Crystal	System	Theory	Remark	Result
a free-standing (110) film of 8 cation layers cut from polar orthorhombic (Pca21) HfO2	polar axis c, at -3% biaxial strain, bare	r2SCAN+rVV10	not checked against measurements; it may have no barrier to the lower form; only metastable	polar displacement ratio u$_{mid}$/u$_{bulk}$ (mid-film component along u$_{bulk}$) 95 %; modulus of the in-plane polar displacement u$_{IP}$ (cations relative to anions, slab centre) 0.303 angstrom; absolute out-of-plane polar displacement of the cations with respect to the anions at mid-film 0.000 angstrom
a free-standing (010) film of 4 cation layers cut from polar orthorhombic (Pca21) ZrO2	polar axis c, with 2 × (O replaced by 2 F) on each face per 27 Å² cell	r2SCAN+rVV10	not checked against measurements; it may have no barrier to the lower form; only metastable	polar displacement ratio u$_{mid}$/u$_{bulk}$ (mid-film component along u$_{bulk}$) 115 %; modulus of the in-plane polar displacement u$_{IP}$ (cations relative to anions, slab centre) 0.332 angstrom; absolute out-of-plane polar displacement of the cations with respect to the anions at mid-film 0.023 angstrom
slab model of the orthorhombic Pca21 Hf$_{0.5}$Zr$_{0.5}$O$_2$ (011) surface (free-standing, 8 cation layers)	polar along c, Hf and Zr ordered in alternate layers, after adsorption of 3 H$_2$O on each face of the 37 Å² cell	r2SCAN+rVV10	not checked against measurements	polar displacement ratio u$_{mid}$/u$_{bulk}$ (mid-film component along u$_{bulk}$) 67 %; modulus of the in-plane polar displacement u$_{IP}$ (cations relative to anions, slab centre) 0.205 angstrom; polar cation shift u$_⊥$ w.r.t. anions (film center, toward the + face) 0.071 angstrom